DFT results

cubic AlNb4Te4Se4 (F-43m) by r2SCAN+rVV10 => ΔHf -0.81 eV/atom
orthorhombic RbGdCuS3 (Cmcm) by r2SCAN+rVV10 => ΔHf -1.47 eV/atom
tetragonal Sr2CrTaO6 (I4/m) by r2SCAN+U => ΔHf -3.21 eV/atom
orthorhombic LaZn3 (Cmcm) by r2SCAN meta-GGA => ΔHf -0.36 eV/atom